First-principles data

ZnWN2 (P63mc), at 600 K
functional: r²SCAN
a-axis lattice thermal conductivity of a single 100 nm grain: 11 W/m-K
phonon thermal conductivity in the b direction inside one 100 nm grain: 11 W/m-K
c-axis lattice thermal conductivity of a single 100 nm grain: 3.6 W/m-K

K2Zn4Mn2Si4O15 (Imm2)
functional: r2SCAN+U
r.m.s. amplitude of vibration of oxygen parallel to the a axis at 298 K: 0.115 Å
rms displacement of O along the b axis at 298 K: 0.119 Å
rms thermal displacement of O atoms parallel to c at 298 K: 0.104 Å

cesium hexafluorotitanate (P-3m1)
functional: r²SCAN
rms atomic displacement of cesium per Cartesian direction at 0 K: 0.048 Å
rms atomic displacement of titanium per Cartesian direction at 0 K: 0.046 Å
rms atomic displacement of fluorine per Cartesian direction at 0 K: 0.074 Å

AgIn₅Te₈ (P-42m), at 300 kelvin
functional: r2SCAN+rVV10
cubic-to-harmonic force ratio in percent at classical thermal displacements: 21
four-phonon scattering as a percentage of all scattering of heat-carrying phonons: 18
off-diagonal contribution to lattice thermal conductivity in percent: 5

BaY₂Se₄ (Pnma), at 600 kelvin
functional: r2SCAN+rVV10
frequency at which the normalised accumulated lattice thermal conductivity for 100 nm crystallites reaches 50%: 51 cm-1
frequency at which the normalised accumulated lattice thermal conductivity for 100 nm crystallites reaches 90%: 122 cm-1

Ba7Pt(BO3)6 (R-3), at 600 K
functional: r²SCAN
median phonon MFP for thermal transport: 11 nm
median group velocity vg of the heat carriers: 2.1 km s⁻¹
thermal-conductivity-weighted median phonon lifetime: 4.4 ps

K₄HgSb₂ (R-3m)
functional: r2SCAN+rVV10
rms thermal displacement of K atoms parallel to c at 298 K: 0.214 Å
root-mean-square displacement of potassium perpendicular to the c axis at 298 K: 0.182 Å
rms thermal displacement of Hg atoms parallel to c at 298 K: 0.152 Å
root-mean-square displacement of mercury perpendicular to the c axis at 298 K: 0.178 Å
rms thermal displacement of Sb atoms parallel to c at 298 K: 0.152 Å
root-mean-square displacement of antimony perpendicular to the c axis at 298 K: 0.173 Å

BaLa₂S₄ (I-42d)
functional: r2SCAN+rVV10 and r2SCAN
remark: signs depend on the cell's orientation
piezoelectric matrix element e14 (stress-charge form): -0.37 C/m2
piezoelectric matrix element e36 (stress-charge form): -0.26 C/m2